Simulation summary

NbVW₄Mo₂ [No. 115] by r²SCAN -> atomic volume 15.7 Å³/atom
Ca₃RhIn₃Ge₂ [No. 189] by HSE -> computed energy gap 0.00 eV
C₁₂H₂₂F₃OP [No. 9] by r2SCAN+rVV10 -> E_f -0.37 eV per atom
AlSbO₃ [No. 19] by r2SCAN+rVV10 -> number of electrons in occupied 2p states per O atom 5.1, barycentre of the filled part of the O 2p band referenced to the valence band edge E_v -2.56 eV